First-principles data

Within r2SCAN+rVV10, RbIF [I4/mmm] is found to have a mass density of 4.35 g cm⁻³, an energy relative to competing phases of 25 meV atom⁻¹ and an E$_{coh}$ per atom of 2.99 eV atom⁻¹.

Within r²SCAN, BaGa$_2$O$_4$ (barium gallate) [P6$_3$22] is found to have a mass density of 5.08 g cm⁻³, an energy relative to competing phases of 29 meV atom⁻¹ and an E$_{coh}$ per atom of 5.15 eV atom⁻¹.

Within r2SCAN+rVV10, Ta$_2$Si (ditantalum silicide) [I4/mcm] is found to have a mass density of 13.57 g cm⁻³, an energy relative to competing phases of -5 meV atom⁻¹, an E$_{coh}$ per atom of 7.79 eV atom⁻¹ and a Fermi-level density of states of 0.47 per eV per atom. Measurements on it find a density of 13.554 g/cm³ (X-ray).

Within r²SCAN, Ba$_2$LuTaO$_6$ (barium lutetium tantalate) [Fm-3m] is found to have a mass density of 8.19 g cm⁻³, an energy relative to competing phases of -100 meV atom⁻¹ and an E$_{coh}$ per atom of 6.83 eV atom⁻¹.

Sr$_3$B$_2$N$_4$ [Pm-3m] was studied in r²SCAN, where its mass density equals 3.81 g cm⁻³, its energy relative to competing phases equals 7 meV atom⁻¹ and its E$_{coh}$ per atom equals 5.38 eV atom⁻¹. In experiments on Sr3B2N4 (α, cubic, Im-3m), the density is 3.8 g/cm³ (calculated from X-ray cell).

Within r²SCAN, Nd$_2$O$_2$Se (neodymium oxyselenide) [P-3m1] is found to have a mass density of 6.78 g cm⁻³ and an energy relative to competing phases of -119 meV atom⁻¹.

Within PBE, V$_4$Sc [P4/nmm] (NSP calculation) is found to have a mass density of 5.33 g cm⁻³, an E$_{coh}$ per atom of 5.06 eV atom⁻¹ and a Fermi-level density of states of 1.61 per eV per atom.

Within r²SCAN, AlCrGe [Fdd2] is found to have a mass density of 5.71 g cm⁻³, an energy relative to competing phases of 108 meV atom⁻¹, an E$_{coh}$ per atom of 3.70 eV atom⁻¹ and a Fermi-level density of states of 0.40 per eV per atom.

InBeF$_5$ [P-1] was studied in r2SCAN+rVV10, where its mass density equals 3.85 g cm⁻³, its energy relative to competing phases equals 26 meV atom⁻¹ and its E$_{coh}$ per atom equals 4.67 eV atom⁻¹.

SnCs$_2$Cl$_4$ [I4/mmm] was studied in r2SCAN+rVV10, where its mass density equals 3.37 g cm⁻³, its energy relative to competing phases equals 32 meV atom⁻¹ and its E$_{coh}$ per atom equals 3.34 eV atom⁻¹.

Within r²SCAN, WMoB2 [I41md] is found to have a mass density of 12.14 g cm⁻³, an energy relative to competing phases of -2 meV atom⁻¹, an E$_{coh}$ per atom of 6.94 eV atom⁻¹ and a Fermi-level density of states of 0.31 per eV per atom.

Within r²SCAN, AlRu$_2$La$_2$ [C2/c] is found to have a mass density of 7.57 g cm⁻³, an E$_{coh}$ per atom of 5.24 eV atom⁻¹ and a Fermi-level density of states of 0.391 per eV per atom.

IrRh$_3$Ba$_2$ [R-3m] was studied in PBEsol, where its mass density equals 10.99 g cm⁻³ and its Fermi-level density of states equals 1.34 per eV per atom.

Within r2SCAN+rVV10, α-cadmium sulphate is found to have a mass density of 4.82 g cm⁻³, an energy relative to competing phases of -111 meV atom⁻¹ and an E$_{coh}$ per atom of 4.22 eV atom⁻¹. Measurements on it find a density of 4.69 g/cm³ (293 K).

Within r²SCAN, Si$_4$BC$_4$P [P3m1] is found to have a mass density of 3.14 g cm⁻³ and an E$_{coh}$ per atom of 6.15 eV atom⁻¹.

Zr$_3$N$_4$ (zirconium(IV) nitride) [P2/c] was studied in r²SCAN, where its mass density equals 5.72 g cm⁻³, its energy relative to competing phases equals 101 meV atom⁻¹ and its E$_{coh}$ per atom equals 6.88 eV atom⁻¹. When Zr3N4 (phase not stated) is measured, the density is 5.9 g/cm³.

SrCa$_2$O$_6$ [C2/c] was studied in r2SCAN+rVV10, where its mass density equals 3.68 g cm⁻³, its energy relative to competing phases equals 25 meV atom⁻¹ and its E$_{coh}$ per atom equals 4.79 eV atom⁻¹.

Zn$_3$Y$_2$Gd [P-3m1] was studied in r²SCAN, where its mass density equals 6.46 g cm⁻³, its energy relative to competing phases equals 3 meV atom⁻¹, its E$_{coh}$ per atom equals 3.15 eV atom⁻¹ and its Fermi-level density of states equals 0.72 per eV per atom.

PdS$_2$ (palladium disulfide) [Pnnm] was studied in r²SCAN, where its mass density equals 5.31 g cm⁻³, its E$_{coh}$ per atom equals 3.59 eV atom⁻¹ and its Fermi-level density of states equals 0.48 per eV per atom. Experimentally, PdS2 (phase not stated) has a density of 4.92 g/cm³ (phase prepared at 63 kbar, 1450 C, pycnometry).

Within r2SCAN+rVV10, RuBaP [P4/mmm] (NSP calculation) is found to have a mass density of 5.59 g cm⁻³, an E$_{coh}$ per atom of 5.08 eV atom⁻¹ and a Fermi-level density of states of 0.614 per eV per atom.

Within r²SCAN, Pt5In3 [Immm] is found to have a mass density of 14.88 g cm⁻³, an E$_{coh}$ per atom of 4.93 eV atom⁻¹ and a Fermi-level density of states of 0.398 per eV per atom.

LiLa2Rh2 [Immm] was studied in r²SCAN, where its mass density equals 7.50 g cm⁻³, its E$_{coh}$ per atom equals 4.65 eV atom⁻¹ and its Fermi-level density of states equals 0.68 per eV per atom.

Ga$_2$Rh$_3$Ge$_5$ [I4/mmm] was studied in r²SCAN, where its mass density equals 8.26 g cm⁻³, its energy relative to competing phases equals 8 meV atom⁻¹, its E$_{coh}$ per atom equals 4.54 eV atom⁻¹ and its Fermi-level density of states equals 0.21 per eV per atom.

Na2MgAlF7 weberite was studied in r²SCAN, where its mass density equals 2.99 g cm⁻³, its energy relative to competing phases equals -4 meV atom⁻¹ and its E$_{coh}$ per atom equals 4.82 eV atom⁻¹. In the lab, it shows a density of 2.96 g/cm³ (weberite).